We ran r²SCAN0 on orthorhombic Mg2Cd2SeS3 [Pmm2] (remark: doubtful: it includes the strain energy of another functional's geometry) and found that its ΔH_mix relative to MgCdS2 (Pmmn) and MgCdSe2 (Pmmn) is 12.79 meV per atom. When orthorhombic MgCdSeS [Pmm2] is calculated with LDA, the ΔH_mix relative to MgCdS2 (Pmmn) and MgCdSe2 (Pmmn) is 18.76 meV per atom.